{"compound": "orthorhombic MnRhPtCu", "space_group": "Pmmm, #47", "method": "DFT-r2SCAN", "N(EF) [per eV per atom]": 0.68}